Calculated properties

LAK on r2SCAN geometries predicts that an In atom (bonded to 6 O; 2.72 Å from the defect) at interstitial H (charge -1; as a hydroxyl; nearest metals In at 2.4 Å, In at 2.7 Å, In at 2.7 Å, In at 2.8 Å and In at 3.0 Å) in amorphous In-Ga mixed oxide with a molar In-to-Ga ratio of 1:2 (remark: such values missed their lab check, which had only other elements; a learned potential made the glass; it may ionize in a larger cell; metals trap two of the electrons, and in HSE06 such forms are almost never as stable as charge +1; includes a lasting rearrangement of the glass) has a C_Q(¹¹⁵In) of -218 MHz. HSE06 on r2SCAN geometries predicts that an In atom (neighbours O at 2.12, 2.18, 2.23, 2.28 and 2.30 Å; H at 1.91 Å; nearest metal In at 3.15 Å; 1.91 Å from the defect) at interstitial H (charge -1; as H on metal; nearest metals In at 1.9 Å, In at 1.9 Å, In at 3.0 Å, In at 3.1 Å and In at 3.4 Å) in amorphous In-Zn mixed oxide with a molar In-to-Zn ratio of 2:1 (remark: such values missed their lab check, which had only other elements; a learned potential made the glass; the structure isn't a minimum in HSE06; usually not the lowest form at this charge) has a C_Q(¹¹⁵In) of -240 MHz and an EFG tensor asymmetry of 0.23. r²SCAN gives an In atom (bonded to 6 O at 2.06 to 2.40 Å) in amorphous InGaZnO4 of low density (5.24 g/cm³) (defect-free, quenched sample 3) (remark: such values missed their lab check, which had only other elements; a learned potential made the glass) a C_Q(¹¹⁵In) of -129 MHz and an EFG tensor asymmetry of 0.47. r²SCAN gives an In atom (bonded to 5 O; 3.37 Å from the defect) at an O vacancy (charge +2; the missing O was bonded to 1 In and 3 Zn; nearest metals Zn at 2.1 Å, In at 2.2 Å, Zn at 2.3 Å, Zn at 2.4 Å and In at 3.4 Å) in amorphous In-Zn mixed oxide with a molar In-to-Zn ratio of 1:3 (remark: such values missed their lab check, which had only other elements; a learned potential made the glass; includes a lasting rearrangement of the glass) a C_Q(¹¹⁵In) of -101 MHz and an EFG tensor asymmetry of 0.33. r²SCAN gives an In atom (bonded to 6 O at 2.06 to 2.53 Å) in am-In2O3 (defect-free quenched configuration #4) (remark: such values missed their lab check, which had only other elements; a learned potential made the glass) a C_Q(¹¹⁵In) of 226 MHz and an EFG tensor asymmetry of 0.71. HSE06 on r2SCAN geometries predicts that an In atom (bonded to 6 O at 2.11 to 2.59 Å) in amorphous In-Ga-Zn oxide (In:Ga:Zn = 1:1:4) (defect-free, quenched sample 2) (remark: such values missed their lab check, which had only other elements; a learned potential made the glass) has a C_Q(¹¹⁵In) of 247 MHz. LAK on r2SCAN geometries predicts that an In atom (bonded to 5 O at 2.02 to 2.30 Å) in amorphous In-Ga oxide (In:Ga = 1:1) (defect-free, quenched sample 3) (remark: such values missed their lab check, which had only other elements; a learned potential made the glass; the sign means little, as η is near 1) has a C_Q(¹¹⁵In) of -184 MHz. LAK on r2SCAN geometries gives an In atom (neighbours O at 2.08, 2.18, 2.19 and 2.22 Å; H at 1.76 Å; nearest metal In at 3.30 Å; 1.76 Å from the defect) at interstitial H (charge -1; as H on metal; nearest metals In at 1.8 Å, In at 2.0 Å, Ga at 2.8 Å, In at 3.1 Å and Zn at 3.2 Å) in amorphous In-Ga-Zn-O (In:Ga:Zn = 2:2:1) (remark: such values missed their lab check, which had only other elements; a learned potential made the glass; usually not the lowest form at this charge; the sign means little, as η is near 1) a C_Q(¹¹⁵In) of 355 MHz and an EFG tensor asymmetry of 0.94. r²SCAN predicts that an In atom (bonded to 5 O; 3.18 Å from the defect) at an O vacancy holding one H (charge +1; as H on metal; the missing O was bonded to 1 In and 3 Zn; nearest metals Zn at 2.0 Å, Zn at 2.1 Å, Zn at 2.4 Å, In at 2.5 Å and In at 3.0 Å) in amorphous In-Ga-Zn-O (In:Ga:Zn = 3:1:1) (remark: such values missed their lab check, which had only other elements; a learned potential made the glass) has a C_Q(¹¹⁵In) of 258 MHz and an EFG tensor asymmetry of 0.79. LAK on r2SCAN geometries gives an In atom (bonded to 6 O; 2.82 Å from the defect) at interstitial H (charge +1; as a hydroxyl; nearest metals In at 2.6 Å, In at 2.6 Å, Ga at 2.8 Å, In at 2.8 Å and In at 3.2 Å) in amorphous In-Ga mixed oxide with a molar In-to-Ga ratio of 3:1 (remark: such values missed their lab check, which had only other elements; a learned potential made the glass; includes a lasting rearrangement of the glass) a C_Q(¹¹⁵In) of 264 MHz. r²SCAN gives an In atom (bonded to 5 O; 3.45 Å from the defect) at interstitial H (charge -1; as H on metal; nearest metals Zn at 1.6 Å, Zn at 1.7 Å, In at 2.7 Å, In at 3.4 Å and Ga at 3.6 Å) in amorphous In-Ga-Zn-O (In:Ga:Zn = 5:1:6) (remark: such values missed their lab check, which had only other elements; a learned potential made the glass; usually not the lowest form at this charge; includes a lasting rearrangement of the glass) a C_Q(¹¹⁵In) of 365 MHz and an EFG tensor asymmetry of 0.44. r2SCAN with semicore states predicts that an In atom (bonded to 5 O at 2.07 to 2.23 Å) in amorphous In-Ga-Zn-O (In:Ga:Zn = 4:2:3) (defect-free quenched configuration #1) (remark: such values missed their lab check, which had only other elements; a learned potential made the glass) has a C_Q(¹¹⁵In) of 204 MHz. HSE06 on r2SCAN geometries gives an In atom (bonded to 5 O; 3.33 Å from the defect) at an O vacancy holding one H (charge -1; as H on metal; the missing O was bonded to 2 Ga and 1 Zn; nearest metals Zn at 1.7 Å, Ga at 1.8 Å, Ga at 2.6 Å, Zn at 2.9 Å and In at 3.2 Å) in amorphous In-Ga-Zn-O (In:Ga:Zn = 2:1:2) (remark: such values missed their lab check, which had only other elements; a learned potential made the glass; it may ionize in a larger cell; metals trap two of the electrons, and in HSE06 such forms are almost never as stable as charge +1; includes a lasting rearrangement of the glass) a C_Q(¹¹⁵In) of -209 MHz. HSE06 on r2SCAN geometries gives an In atom (bonded to 6 O at 2.13 to 2.29 Å) in amorphous In-Ga-Zn oxide (In:Ga:Zn = 10:1:1) (defect-free, quenched sample 1) (remark: such values missed their lab check, which had only other elements; a learned potential made the glass) a C_Q(¹¹⁵In) of -232 MHz. r²SCAN predicts that an In atom (bonded to 6 O at 2.15 to 2.30 Å) in amorphous In-Ga-Zn oxide (In:Ga:Zn = 4:1:1) (defect-free, quenched sample 1) (remark: such values missed their lab check, which had only other elements; a learned potential made the glass) has a C_Q(¹¹⁵In) of 160 MHz and an EFG tensor asymmetry of 0.84. HSE06 on r2SCAN geometries gives an In atom (neighbours O at 2.12, 2.15, 2.16, 2.21 and 2.31 Å; H at 1.88 Å; nearest metal In at 3.02 Å; 1.88 Å from the defect) at an O vacancy holding two H (charge 0; as two H on metals; the missing O was bonded to 3 In and 1 Zn; nearest metals In at 1.9 Å, In at 2.5 Å, In at 2.5 Å, Zn at 2.6 Å and In at 3.6 Å) in amorphous In-Ga-Zn oxide (In:Ga:Zn = 5:1:3) (remark: such values missed their lab check, which had only other elements; a learned potential made the glass) a C_Q(¹¹⁵In) of 188 MHz and an EFG tensor asymmetry of 0.34. HSE06 on r2SCAN geometries gives an In atom (bonded to 5 O; to 4 O without the defect; 3.93 Å from the defect) at an O vacancy holding one H (charge -1; as H on metal; the missing O was bonded to 2 In and 1 Zn; nearest metals In at 1.9 Å, Zn at 2.1 Å, In at 2.2 Å, In at 3.2 Å and Zn at 3.6 Å) in amorphous In-Zn mixed oxide with a molar In-to-Zn ratio of 1:1 (remark: such values missed their lab check, which had only other elements; a learned potential made the glass; the structure isn't a minimum in HSE06; it may ionize in a larger cell; metals trap two of the electrons, and in HSE06 such forms are almost never as stable as charge +1) a C_Q(¹¹⁵In) of -323 MHz. r²SCAN gives an In atom (bonded to 6 O at 2.10 to 2.50 Å) in amorphous In-Ga-Zn-O (In:Ga:Zn = 2:1:1) (defect-free quenched configuration #7) (remark: such values missed their lab check, which had only other elements; a learned potential made the glass) a C_Q(¹¹⁵In) of 256 MHz and an EFG tensor asymmetry of 0.40. r²SCAN predicts that an In atom (bonded to 5 O; 3.13 Å from the defect) at an O vacancy holding one H (charge +1; as H on metal; the missing O was bonded to 1 In and 2 Zn; nearest metals Zn at 2.0 Å, Zn at 2.2 Å, In at 2.5 Å, Zn at 3.0 Å and In at 3.1 Å) in amorphous In-Ga-Zn-O (In:Ga:Zn = 2:1:3) (remark: such values missed their lab check, which had only other elements; a learned potential made the glass) has a C_Q(¹¹⁵In) of -281 MHz and an EFG tensor asymmetry of 0.75.